First-principles data

Compound; Symmetry; Theory; Result
WTaFeMnPb2Sr2O12; Cc, monoclinic; r2SCAN; "maximum on-site magnetic moment 3.97 μ_B; saturation magnetization 0.00 T; energy gain of the FM state over the most stable alternative spin configuration -117 meV per magnetic atom"
VSI; Pnma, orthorhombic; r²SCAN+rVV10; compression modulus 29 GPa
Ba4Be4Si19; R3c; r2SCAN; compression modulus 74 GPa
InVO3; P63mc; r²SCAN+U; "crystallographic density Dx 5.98 g/cc; E_hull (compound itself excluded from the hull) 91 meV per atom"